First-principles data

* hydroxylated m-HfO2(-111) with terminal and bridging OH coverages of 2.3 and 2.3 nm⁻², surface O atom (bonded to 3 Hf, and to Ge of the adsorbate; 1.3 Å below the adsorbate-free surface's top heavy atom) beside reacted GeCl4 (split into Cl3Ge (on Hf and O) and Cl (on Hf)), θ = 0.76 nm⁻²: r2SCAN+rVV10 (remark: other products may be lower) O-Hf bond length (min) 2.14 Å, longest O–Hf bond length 2.48 Å, interatomic distance of the O-Ge bond (substrate to adsorbate) 2.03 Å